Formula  Case  Method  Remark  Result
free-standing (211) slab of antipolar orthorhombic (Pbca) ZrO2 with 4 cation layers  10.1 x 5.3 x 5.1 Å reference cell for hkl, uncovered surfaces  r2SCAN+rVV10  not checked against measurements; the k-mesh can miss a band edge  electron affinity (from the bulk band edge, mean of both faces) 3.08 eV
the reaction Rh(CH2CHCH2)(CO)* → Rh(CO)* + CH2CHCH2* on Rh(111)  -  optB88-vdW//rev-vdW-DF2  this method puts whole depositions too far uphill  reaction energy (each species adsorbed separately) 0.12 eV
non-crystalline In-Ga oxide of metal composition In:Ga = 1:1  O atom (bonded to 1 In and 2 Ga; to 2 In and 2 Ga without the defect; 3.54 Å from the defect) at an O vacancy holding two H (charge 0; as two H on metals; the missing O was bonded to 1 In and 2 Ga; nearest metals Ga at 1.8 Å, In at 2.1 Å, Ga at 2.9 Å, Ga at 3.0 Å and Ga at 3.3 Å)  r²SCAN  such values missed their lab check; a learned potential made the glass; includes a lasting rearrangement of the glass  quadrupole coupling C_Q of ¹⁷O 4.63 MHz; field-gradient asymmetry η 0.69
[Al(H2O)6]³⁺ + NO3⁻ ⇌ [Al(NO3)(H2O)5]²⁺ + H2O in water  ligand, in any protonation state: nitrate  PBE0-D3(BJ)/SMD//B3LYP-D4 with 12 explicit outer waters  the same calculation in ωB97M-V/SMD missed its lab check; the method's mean absolute error on like measurements is 2.2 log units  log10 of the binding constant at 25 °C 0.1
amorphous InGaZnO4 (cooled at 3 K/ps)  Zn atom (bonded to 4 O; 2.68 Å from the defect) at an O vacancy (charge +2; the missing O was bonded to 3 In and 1 Zn; nearest metals In at 2.2 Å, In at 2.3 Å, In at 2.6 Å, Zn at 2.7 Å and Ga at 3.1 Å)  HSE06 on r2SCAN geometries  such values missed their lab check; a learned potential made the glass  quadrupole coupling C_Q of ⁶⁷Zn -19.5 MHz
gas-phase reaction Rh(allyl)(C2H4)2 + H2 → RhH(C2H4)2 + propene  -  CCSD(T)//PBE0-D3(BJ)  not checked against measurements  reaction enthalpy at 298 K 77.4 kJ/mol
[Cu(C2H3O3)(H2O)4]+ (solvent: water)  octahedral, doublet, ligand bound by 1 alcohol OH and 1 carboxyl O, protonated at coordinated alcohol O; ligand, in any protonation state: glycolate  B3LYP-D4/C-PCM with no outer waters  -  bond length from Cu to the ligand's carboxyl O 1.933 Å; bond length from Cu to the ligand's alcohol OH 2.060 Å; shortest bond length from Cu to water 2.015 Å; longest bond length from Cu to water 2.343 Å
amorphous Al2O3 with 7.2 OH per nm²  tricarbonyl(trimethylenemethane)ruthenium adsorbed on a full inhibitor layer of aniline (bound by aniline + OH* → C6H6N* + H2O; 4.5 per nm²), 1.11 nm² cell  transition-state theory on optB88-vdW//r2SCAN+rVV10  not checked against measurements; one patch of a glass that a learned potential made; the slab has a lower form; with estimated vibrations  log10 of the rate constant of molecular desorption in s⁻¹ (150 °C) 11.5; log10 of the rate constant of molecular desorption in s⁻¹ (250 °C) 12.7
amorphous phase of In-Ga-Zn-O with 4:2:3 cation stoichiometry  O atom (neighbours Zn at 1.91 Å (which has 4 O), Zn at 1.97 Å (4 O), In at 2.15 Å (5 O), In at 2.36 Å (6 O); 2.5 Å from the defect) at an O vacancy holding one H (charge 0; as H on metal; the missing O was bonded to 1 In, 1 Ga and 2 Zn; nearest metals In at 1.7 Å, In at 2.2 Å, In at 2.3 Å, Zn at 2.9 Å and Ga at 3.4 Å)  HSE06 on r2SCAN geometries  a learned potential made the glass; this form is never the stable one in HSE06  net s spin on the atom (in its PAW sphere) 0.003 electrons; net p spin on the atom (in its PAW sphere) 0.038 electrons
SiCO glass without hydrogen (carbon content 9 at.%, represented by Si42C10O64)  one H2O molecule, energetically preferred site in one glass model, centered 2.31 Å from the nearest atom of the unperturbed network, closest approach H–O at 1.82 Å, guest at rest  r2SCAN+rVV10  the glass is a bond-switching model; for the intact gas, which may also react with the glass  Bader charge of the molecule -0.01 e; longest bond length in the molecule 0.984 Å; largest displacement of an atom of the glass 0.27 Å; strain energy of the glass 0.47 eV
reaction MoH2Cp2* → MoHCp2* + H* on Mo(110) precovered with 11.4 NH per nm²  supercell area of 1.75 nm²  harmonic transition-state theory on optB88-vdW//rev-vdW-DF2  the same calculation in rev-vdW-DF2 missed its lab check on clean surfaces' barriers; it may split as it lands; may be too fast, as any rise to the separated fragments isn't counted  log10 of the forward rate constant in s⁻¹ (200 °C) -6.0; log10 of the forward rate constant in s⁻¹ (300 °C) -2.7; log10 of the forward rate constant in s⁻¹ (400 °C) -0.4
oxygen vacancy in amorphous Ga–Zn–O (Ga:Zn = 5:1)  independent structural model 6 with 174 atoms  HSE06 (relaxed in HSE06)  a learned potential made the glass; not checked against measurements  long-range migration barrier from the deepest site (charge +2) 1.92 eV